Task: estimate the DFT-r2SCAN result for Ba4SSe3 (P4/mmm).
Answer: density 4.739 g/cm³, mean distance to the nearest neighbour 3.266 Å, lattice constant a 4.664 Å, lattice constant c 13.18 Å and mean distance from the Ba site to its 6 nearest neighbours 3.297 Å

Task: estimate the DFT-r2SCAN result for TiFeCoSi (F-43m) (+0.75% biaxial strain in the (001) plane).
Answer: density 6.867 g/cm³, mean distance to the nearest neighbour 2.465 Å, shortest distance from Ti to its first shell of neighbours 2.465 Å, longest distance from Ti to its first shell of neighbours 2.465 Å and strain normal to the (001) plane -0.832 %

Task: estimate the DFT-r2SCAN result for K2LuTlI6 (R3).
Answer: density 4.336 g/cm³, mean distance to the nearest neighbour 3.139 Å, lattice constant a 8.578 Å, lattice constant c 21.98 Å and mean distance from the Lu site to its 6 nearest neighbours 2.993 Å

Task: estimate the DFT-HSE06 result for LiAgB<sub>2</sub>O<sub>4</sub> (I-4).
Answer: density 4.911 g/cm³, mean distance to the nearest neighbour 1.675 Å, lattice constant a 4.499 Å, lattice constant c 6.697 Å and mean distance from the O site to its 2 nearest neighbours 1.493 Å

Q: What does DFT-r2SCAN give for La2HfZrGe2 (C2/m)?
A: The density is 7.565 g/cm³, the mean distance to the nearest neighbour is 2.989 Å, the mean distance from Zr to its 8 nearest neighbours is 2.970 Å and the mean distance from Hf to its 8 nearest neighbours is 2.957 Å.

Task: estimate the DFT-r2SCAN result for Pb3ZnSe2Te2 (Amm2).
Answer: density 7.273 g/cm³, mean distance to the nearest neighbour 2.763 Å, lattice constant a 4.354 Å, lattice constant b 11.84 Å, lattice constant c 9.748 Å and mean distance from the Pb site to its 4 nearest neighbours 3.086 Å

Task: estimate the DFT-r2SCAN result for TiNiIn (P-62m).
Answer: density 7.754 g/cm³, mean distance to the nearest neighbour 2.617 Å, lattice constant a 7.135 Å, lattice constant c 3.226 Å and mean distance from In to its 4 nearest neighbours 2.576 Å

Q: What does DFT-r2SCAN give for Ni2AuGa (Fm-3m)?
A: The density is 12.27 g/cm³, the mean distance to the nearest neighbour is 2.565 Å, the lattice constant a is 5.924 Å and the mean distance from the Ga site to its 8 nearest neighbours is 2.565 Å.

Task: estimate the r2SCAN+D3(BJ) result for ZrSnSe<sub>4</sub> (P2/m).
Answer: density 5.504 g/cm³, mean distance to the nearest neighbour 2.688 Å, mean distance from Sn to its 6 nearest neighbours 2.716 Å and mean distance from Zr to its 6 nearest neighbours 2.704 Å

Task: estimate the DFT-r2SCAN result for AgZnIn (F-43m).
Answer: density 7.588 g/cm³, mean distance to the nearest neighbour 2.736 Å, lattice constant a 6.318 Å and mean distance from the Ag site to its 8 nearest neighbours 2.736 Å

Q: What does DFT-r2SCAN give for NbNi<sub>2</sub>Ag (P4/mmm)?
A: The density is 9.451 g/cm³, the mean distance to the nearest neighbour is 2.655 Å, the lattice constant a is 2.788 Å, the lattice constant c is 7.193 Å and the mean distance from the Nb site to its 12 nearest neighbours is 2.690 Å.

Q: What does DFT-HSE06 give for ordered Sc<sub>0.8</sub>Al<sub>0.2</sub>N (I4/m)?
A: The density is 4.275 g/cm³, the mean distance to the nearest neighbour is 2.157 Å, the lattice constant a is 6.960 Å, the lattice constant c is 4.440 Å and the mean distance from the Al site to its 6 nearest neighbours is 2.159 Å.

Task: estimate the DFT-r2SCAN result for AgAu2AsS4 (I-42m).
Answer: density 6.551 g/cm³, mean distance to the nearest neighbour 2.341 Å, lattice constant a 5.732 Å, lattice constant c 10.88 Å and mean distance from the Au site to its 4 nearest neighbours 2.487 Å

Q: What does DFT-r2SCAN give for CuO (P4<sub>2</sub>/mmc)?
A: The density is 6.153 g/cm³, the mean distance to the nearest neighbour is 1.933 Å, the lattice constant a is 2.895 Å, the lattice constant c is 5.123 Å and the mean distance from the Cu site to its 4 nearest neighbours is 1.933 Å.
Experimentally, CuO (C2/c) has a density of 6.45 g/cm³ (298 K).

Q: What does DFT-PBEsol give for Nb<sub>2</sub>Ru<sub>3</sub>Co (R-3m)?
A: The density is 10.51 g/cm³, the mean distance to the nearest neighbour is 2.592 Å, the lattice constant a is 5.019 Å, the lattice constant c is 11.91 Å and the mean distance from the Ru site to its 6 nearest neighbours is 2.492 Å.

Task: estimate the DFT-r2SCAN result for Li2InBiCl6 (R-3).
Answer: density 3.153 g/cm³, mean distance to the nearest neighbour 2.633 Å, lattice constant a 6.631 Å, lattice constant c 22.84 Å and mean distance from the Li site to its 6 nearest neighbours 2.611 Å

Q: What does DFT-r2SCAN give for YCo4Sn (Cmmm)?
A: The density is 7.766 g/cm³, the mean distance to the nearest neighbour is 2.541 Å, the lattice constant a is 4.935 Å, the lattice constant b is 9.422 Å, the lattice constant c is 4.078 Å and the mean distance from Co to its 8 nearest neighbours is 2.535 Å.

Q: What does DFT-r2SCAN give for ScCu4Ga (F-43m)?
A: The density is 7.523 g/cm³, the mean distance to the nearest neighbour is 2.570 Å, the lattice constant a is 6.880 Å and the mean distance from the Ga site to its 16 nearest neighbours is 2.884 Å.

Q: What does DFT-r2SCAN give for ordered Cd<sub>0.25</sub>Zn<sub>0.75</sub>Se (Pmm2)?
A: The density is 5.371 g/cm³, the mean distance to the nearest neighbour is 2.479 Å, the lattice constant a is 4.073 Å, the lattice constant b is 8.188 Å, the lattice constant c is 5.789 Å and the mean distance from the Se site to its 4 nearest neighbours is 2.505 Å.

Task: estimate the DFT-r2SCAN result for TiSiO<sub>4</sub> (C222<sub>1</sub>).
Answer: density 1.893 g/cm³, mean distance to the nearest neighbour 1.648 Å, lattice constant a 7.890 Å, lattice constant b 7.890 Å, lattice constant c 7.890 Å and mean distance from the Ti site to its 4 nearest neighbours 1.798 Å

Q: What does DFT-r2SCAN give for HgCu<sub>3</sub>O<sub>2</sub> (P2)?
A: The density is 7.872 g/cm³, the mean distance to the nearest neighbour is 1.925 Å, the lattice constant a is 5.179 Å, the lattice constant b is 4.108 Å, the lattice constant c is 8.699 Å and the β of the conventional cell is 105.3 °.

Q: What does DFT-r2SCAN give for ZrInZn<sub>2</sub> (I-4m2)?
A: The density is 7.465 g/cm³, the mean distance to the nearest neighbour is 2.905 Å, the lattice constant a is 4.109 Å, the lattice constant c is 8.875 Å and the mean distance from the Zn site to its 12 nearest neighbours is 2.984 Å.

Task: estimate the DFT-r2SCAN result for Rb<sub>2</sub>P<sub>3</sub>N<sub>3</sub> (Fmmm).
Answer: density 2.496 g/cm³, mean distance to the nearest neighbour 1.985 Å, lattice constant a 7.723 Å, lattice constant b 9.538 Å, lattice constant c 11.05 Å and mean distance from N to its nearest neighbour 1.534 Å

Task: estimate the DFT-r2SCAN result for zinc blende MgS.
Answer: density 2.072 g/cm³, mean distance to the nearest neighbour 2.448 Å, lattice constant a 5.653 Å and shortest distance from Mg to another atom 2.448 Å
Experimentally, it has a = 5.62 Å (zincblende). Experimentally, MgS (cubic, Fm-3m) has a density of 2.68 g/cm³ (theoretical density).